First-principles data

Crystal, Case, Functional, Remark, Stable charge with the Fermi level at the VBM of amorphous HfO2 [e], Stable charge with the Fermi level at the CBM of amorphous HfO2 [e]
oxygen vacancy near the a-HfO2/a-SiO2 interface, "at a depth of 0.3 Å in amorphous HfO2 from interface 1, with 1 Hf and 1 Si nearest neighbors", TASK, one site in one model; shallow levels aren't counted; a lower structure may be missing, 2, 0.00
interstitial H near the interface of amorphous HfO2 on amorphous Al2O3, "2.3 Å into the amorphous HfO2 from interface 2, bonded to 1 O at charge +1, bonded to 2 Hf at charge -1", HISS, one site in one model; shallow levels aren't counted; its depth differs with its charge, 1, -1